compound, case, theory, remark, IIR per cell (E ⊥ surface) [km/mol]
"bare Si(100), with buckled dimers (p(2×2))", "band of the umbrella of CH3 bonded to C (mixed with the wag of CH2 bonded to C and N; 5 modes per cell) at the reacting site after the step Hf(NEtMe)4 → Hf(NEtMe)3* + NEtMe*, 1.2 nm² cell", rev-vdW-DF2, not checked against measurements; the product may have lower forms, 10